Calculated properties

formula  symmetry  case  functional  remark  result
Zr₂TiRuN₄  P2₁/m  neutral zirconium vacancy (VZr) (site 2 of 2), 32-atom supercell  optB88-vdW  -  density of states N(E) averaged over approximately EF ± 0.4 eV 0.280 states/eV per atom
Ni3Sn-type Ti₃In  -  -  HSE12s  -  density of states N(E) averaged over approximately EF ± 0.4 eV 0.754 states/eV per atom
Pd₂Cu₃Ga₈  Cmmm  zinc-for-gallium substitution (ZnGa) (next to 4 Cu, 4 Ga and 2 Pd), site fraction 1/16  r2SCAN+SOC  -  density of states N(E) averaged over approximately EF ± 0.4 eV 0.296 states/eV per atom
CoNi7  Fm-3m  -  r2SCAN  -  density of states N(E) averaged over approximately EF ± 0.4 eV 1.001 states/eV per atom; spin polarisation near the Fermi level -74.85 %; maximum spin magnetic moment on a single atom 1.940 Bohr magnetons
L12 Fe₃Ge  -  molybdenum-for-germanium substitution (MoGe), site fraction 1/8  BEEF-vdW  doubtful  density of states N(E) averaged over approximately EF ± 0.4 eV 0.872 states/eV per atom; spin polarisation near the Fermi level -41.86 %; net spin magnetization integrated over the cell 49.35 Bohr magnetons; maximum spin magnetic moment on a single atom 2.232 Bohr magnetons
Ni₃Zn₄  P6₃/m  neutral nickel vacancy (VNi), 28-atom supercell  r2SCAN  -  density of states N(E) averaged over approximately EF ± 0.4 eV 0.524 states/eV per atom
ZrS (zirconium monosulfide)  P4/nmm  lithium-for-zirconium substitution (LiZr), Li doping level: 6.25%  HSE06  -  density of states N(E) averaged over approximately EF ± 0.4 eV 0.413 states/eV per atom
WRhPt₁₄  P4/mmm  neutral tungsten on the platinum site (WPt) (site 2 of 5), 32-atom supercell  TPSS  -  density of states N(E) averaged over approximately EF ± 0.4 eV 1.143 states/eV per atom
La₈As₃Se₅  R3̄m  -  optB88-vdW  -  density of states N(E) averaged over approximately EF ± 0.4 eV 0.526 states/eV per atom
Ba₂V₅O₉  P4/mmm  neutral barium vacancy (Vac_Ba), 32-atom supercell  LDA  -  density of states N(E) averaged over approximately EF ± 0.4 eV 0.403 states/eV per atom
Cu₂GeTe₃ (copper germanium telluride)  Cc  bismuth-for-germanium substitution (BiGe), site fraction 1/6  MGGAC  -  density of states N(E) averaged over approximately EF ± 0.4 eV 0.255 states/eV per atom
MnPt4Pd3  I4/mmm  neutral O interstitial, 32-atom cell  HISS  -  density of states N(E) averaged over approximately EF ± 0.4 eV 0.418 states/eV per atom; spin polarisation near the Fermi level -27.65 %; net spin magnetization integrated over the cell 26.33 Bohr magnetons; maximum spin magnetic moment on a single atom 4.437 Bohr magnetons
Ca₃Cu₂Zn₂Sb₄  P3̄m1  neutral zinc on the copper site (ZnCu), 44-atom supercell  LDA  -  density of states N(E) averaged over approximately EF ± 0.4 eV 0.206 states/eV per atom
Sc₃PdO  Cmcm  -  HSE06  -  density of states N(E) averaged over approximately EF ± 0.4 eV 0.567 states/eV per atom
Ca₅Bi₃O  Fmmm  germanium-for-bismuth substitution (GeBi) (9-fold site), site fraction 1/12  HSE06  -  density of states N(E) averaged over approximately EF ± 0.4 eV 0.100 states/eV per atom
V₃Ir₅  Amm2  -  revTPSS  -  density of states N(E) averaged over approximately EF ± 0.4 eV 0.839 states/eV per atom
In₄N₃As  Cm  aluminum-for-indium substitution (AlIn) (next to 4 N), site fraction 1/16  HSE06  -  density of states N(E) averaged over approximately EF ± 0.4 eV 0.061 states/eV per atom
Ca₂CoNiN₂  P4₂/mnm  oxygen-for-nitrogen substitution (ON), site fraction 1/8  r2SCAN+rVV10  -  density of states N(E) averaged over approximately EF ± 0.4 eV 0.374 states/eV per atom; spin polarisation near the Fermi level 28.31 %; net spin magnetization integrated over the cell 5.008 Bohr magnetons; maximum spin magnetic moment on a single atom 1.522 Bohr magnetons
Mo₁₅Si₂Sb₁₀  C2/m  far configuration  r2SCAN+SOC  -  density of states N(E) averaged over approximately EF ± 0.4 eV 0.517 states/eV per atom
Hf₂CN  R3m  boron-for-carbon substitution (BC), site fraction 1/7  LDA  -  density of states N(E) averaged over approximately EF ± 0.4 eV 0.344 states/eV per atom
AgCuSbS₄  Imma  neutral silver vacancy (VAg), 28-atom supercell  r2SCAN  -  density of states N(E) averaged over approximately EF ± 0.4 eV 0.371 states/eV per atom
La3Pt2In3  P-62m  neutral Pt-on-La antisite, 24-atom cell  PBEsol  -  density of states N(E) averaged over approximately EF ± 0.4 eV 0.682 states/eV per atom
Fe10CoPd  C2/m  -  HSE12s  -  density of states N(E) averaged over approximately EF ± 0.4 eV 0.284 states/eV per atom; spin polarisation near the Fermi level -18.28 %; maximum spin magnetic moment on a single atom 3.408 Bohr magnetons; E_mix (ref. Fe₅Co and Fe₅Pd, both Cmmm) -34.99 meV per atom
Ca2IrO4  Cmmm  -  HSE06  -  density of states N(E) averaged over approximately EF ± 0.4 eV 0.272 states/eV per atom
Si₂C (disilicon carbide)  I4₁/amd  nitrogen-for-carbon substitution (NC), site fraction 1/10  r2SCAN+D3(BJ)-ATM  -  density of states N(E) averaged over approximately EF ± 0.4 eV 0.152 states/eV per atom
Hf₃Ti₃GeSi₂  P31m  zirconium-for-hafnium substitution (ZrHf), site fraction 1/9  PBEsol  -  density of states N(E) averaged over approximately EF ± 0.4 eV 0.683 states/eV per atom
L12 VCo₃  -  platinum-for-cobalt substitution (Pt_Co), site fraction 1/24  r2SCAN  -  density of states N(E) averaged over approximately EF ± 0.4 eV 0.787 states/eV per atom
In₄HgTe₃  P2/c  -  BEEF-vdW  -  density of states N(E) averaged over approximately EF ± 0.4 eV 0.361 states/eV per atom
LaY₂AlC  P4/mmm  neutral carbon vacancy (VC), 40-atom supercell  r2SCAN  -  density of states N(E) averaged over approximately EF ± 0.4 eV 0.466 states/eV per atom
Zr₄AsSe₂S₃  C2/m  -  PBEsol  -  density of states N(E) averaged over approximately EF ± 0.4 eV 0.398 states/eV per atom; E_mix (ref. Zr₄AsSe₅ and Zr₄AsS₅, both C2/m) -14.46 meV per atom
NbPt5Pd2  I4/mmm  neutral Pt vacancy (next to 4 Nb and 8 Pt), 32-atom cell  HSE06  -  density of states N(E) averaged over approximately EF ± 0.4 eV 0.540 states/eV per atom
La₂PdNi₄Sb₃  P4̄m2  -  r2SCAN  -  density of states N(E) averaged over approximately EF ± 0.4 eV 0.666 states/eV per atom